We ran r2SCAN+rVV10 on Sr3H4S5 (P-3m1, trigonal) and found that its formation energy is -1.3 eV per atom.